non-crystalline Ga2O3, O atom (bonded to 3 Ga at 1.86 to 1.90 Å) (the higher in coupling of 2 such), quenched, defect-free, sample ID 8; HSE06 on r2SCAN geometries (remark: such values missed their lab check; a learned potential made the glass); ¹⁷O quadrupolar coupling constant C_Q 6.15 MHz
amorphous In-Ga-Zn oxide (In:Ga:Zn = 3:2:1), O atom (bonded to 1 In and 2 Ga at 1.85 to 2.32 Å), defect-free, quenched sample 6; DFT-r2SCAN (remark: such values missed their lab check; a learned potential made the glass; the sign means little, as η is near 1); ¹⁷O quadrupolar coupling constant C_Q 4.77 MHz; quadrupole asymmetry parameter η 0.95
amorphous mixed oxide of indium, gallium and zinc in the atomic proportions 1:4:1, O atom (bonded to 1 In and 2 Ga; 2.80 Å from the defect) at interstitial H (charge +1; as a hydroxyl; nearest metals Ga at 2.4 Å, Ga at 2.6 Å, In at 2.6 Å, Zn at 2.8 Å and In at 3.3 Å); HSE06 on r2SCAN geometries (remark: such values missed their lab check; a learned potential made the glass; includes a lasting rearrangement of the glass); ¹⁷O quadrupolar coupling constant C_Q 6.27 MHz
amorphous mixed oxide of indium, gallium and zinc in the atomic proportions 1:2:1, O atom (bonded to 2 In, 1 Ga and 1 Zn at 1.92 to 2.27 Å), quenched, defect-free, sample ID 5; DFT-r2SCAN (remark: such values missed their lab check; a learned potential made the glass); ¹⁷O quadrupolar coupling constant C_Q -2.68 MHz; quadrupole asymmetry parameter η 0.56
amorphous ternary oxide containing gallium and zinc in a mole ratio of 1 to 5, O atom (bonded to 1 Ga and 3 Zn; 2.93 Å from the defect) at an O vacancy holding two H (charge +2; as one H on metal and a hydroxyl; the missing O was bonded to 4 Zn; nearest metals Zn at 1.9 Å, Zn at 1.9 Å, Zn at 2.3 Å, Zn at 2.9 Å and Zn at 3.1 Å); HSE06 on r2SCAN geometries (remark: such values missed their lab check; a learned potential made the glass); ¹⁷O quadrupolar coupling constant C_Q 2.83 MHz
amorphous Ga-Zn oxide (Ga:Zn = 1:1), O atom (bonded to 1 Ga and 2 Zn; 3.18 Å from the defect) at interstitial H (charge -1; as a hydroxyl; nearest metals Zn at 2.4 Å, Zn at 2.4 Å, Zn at 2.6 Å, Zn at 2.7 Å and Zn at 3.2 Å); HSE06 on r2SCAN geometries (remark: such values missed their lab check; a learned potential made the glass; metals trap two of the electrons; includes a lasting rearrangement of the glass); ¹⁷O quadrupolar coupling constant C_Q 5.16 MHz
amorphous ternary oxide containing indium and zinc in a mole ratio of 5 to 1, O atom (bonded to 1 In and 2 Zn; 3.57 Å from the defect) at an O vacancy (charge +2; the missing O was bonded to 3 In and 1 Zn; nearest metals Zn at 2.1 Å, In at 2.4 Å, In at 2.5 Å, In at 2.6 Å and In at 3.1 Å); LAK on r2SCAN geometries (remark: such values missed their lab check; a learned potential made the glass); ¹⁷O quadrupolar coupling constant C_Q -3.14 MHz
amorphous In2O3, O atom (bonded to 3 In at 2.05 to 2.09 Å), defect-free, quenched sample 6; HSE06 on r2SCAN geometries (remark: such values missed their lab check; a learned potential made the glass); ¹⁷O quadrupolar coupling constant C_Q 4.87 MHz
amorphous mixed oxide of indium, gallium and zinc in the atomic proportions 2:1:3, O atom (bonded to 2 Ga and 1 Zn; 3.30 Å from the defect) at interstitial H (charge +1; as a hydroxyl; nearest metals Zn at 2.6 Å, Ga at 2.8 Å, In at 2.8 Å, In at 2.8 Å and Ga at 2.9 Å); DFT-r2SCAN (remark: such values missed their lab check; a learned potential made the glass; includes a lasting rearrangement of the glass); ¹⁷O quadrupolar coupling constant C_Q 4.02 MHz; quadrupole asymmetry parameter η 0.87
amorphous ternary oxide containing indium and gallium in a mole ratio of 1 to 1, O atom (bonded to 2 In and 1 Ga; 3.36 Å from the defect) at an O vacancy holding two H (charge +2; as one H on metal and a hydroxyl; the missing O was bonded to 3 Ga; nearest metals Ga at 1.9 Å, Ga at 2.0 Å, Ga at 2.4 Å, In at 3.3 Å and Ga at 3.3 Å); HSE06 on r2SCAN geometries (remark: such values missed their lab check; a learned potential made the glass); ¹⁷O quadrupolar coupling constant C_Q 5.85 MHz
amorphous ternary oxide containing indium and gallium in a mole ratio of 2 to 1, O atom (bonded to 1 In and 2 Ga; 1.75 Å from the defect) at an O vacancy holding one H (charge +1; as H on metal; the missing O was bonded to 1 In and 2 Ga; nearest metals In at 1.6 Å, Ga at 1.9 Å, Ga at 3.2 Å, In at 3.2 Å and Ga at 3.3 Å); HSE06 on r2SCAN geometries (remark: such values missed their lab check; a learned potential made the glass; includes a lasting rearrangement of the glass); ¹⁷O quadrupolar coupling constant C_Q 5.90 MHz
amorphous In-Ga-Zn oxide (In:Ga:Zn = 2:1:2), O atom (bonded to 3 In and 1 Ga; 3.93 Å from the defect) at interstitial H (charge -1; as a hydroxyl; nearest metals Zn at 2.6 Å, Zn at 2.7 Å, In at 2.7 Å, Ga at 3.0 Å and Zn at 3.2 Å); HSE06 on r2SCAN geometries (remark: such values missed their lab check; a learned potential made the glass; it may ionize in a larger cell; metals trap two of the electrons, and in HSE06 such forms are almost never as stable as charge +1; includes a lasting rearrangement of the glass); ¹⁷O quadrupolar coupling constant C_Q 3.48 MHz
amorphous ternary oxide containing indium and zinc in a mole ratio of 1 to 2, O atom (bonded to 1 In and 3 Zn; 2.93 Å from the defect) at an O vacancy holding one H (charge +1; as H on metal; the missing O was bonded to 2 In and 2 Zn; nearest metals Zn at 1.9 Å, In at 2.1 Å, In at 2.2 Å, Zn at 2.7 Å and Zn at 3.4 Å); HSE06 on r2SCAN geometries (remark: such values missed their lab check; a learned potential made the glass; includes a lasting rearrangement of the glass); ¹⁷O quadrupolar coupling constant C_Q -2.24 MHz
amorphous In-Ga-Zn oxide (In:Ga:Zn = 1:3:6), O atom (bonded to 4 Zn; 2.64 Å from the defect) at interstitial H (charge -1; as H on metal; nearest metals Zn at 1.7 Å, Ga at 1.7 Å, Zn at 2.5 Å, Zn at 2.9 Å and Zn at 3.1 Å); DFT-r2SCAN (remark: such values missed their lab check; a learned potential made the glass; usually not the lowest form at this charge); ¹⁷O quadrupolar coupling constant C_Q 1.22 MHz; quadrupole asymmetry parameter η 0.76
amorphous ternary oxide containing gallium and zinc in a mole ratio of 5 to 1, O atom (bonded to 3 Ga; to 2 Ga without the defect; 2.98 Å from the defect) at an O vacancy (charge +2; the missing O was bonded to 3 Ga; nearest metals Ga at 2.1 Å, Ga at 2.6 Å, Ga at 2.7 Å, Ga at 2.9 Å and Ga at 3.8 Å); DFT-r2SCAN (remark: such values missed their lab check; a learned potential made the glass; includes a lasting rearrangement of the glass); ¹⁷O quadrupolar coupling constant C_Q 6.33 MHz; quadrupole asymmetry parameter η 0.66
amorphous mixed oxide of indium, gallium and zinc in the atomic proportions 3:1:1, O atom (bonded to 1 In, 1 Ga and 1 Zn at 1.88 to 2.10 Å), quenched, defect-free, sample ID 8; DFT-r2SCAN (remark: such values missed their lab check; a learned potential made the glass); ¹⁷O quadrupolar coupling constant C_Q 3.34 MHz; quadrupole asymmetry parameter η 0.17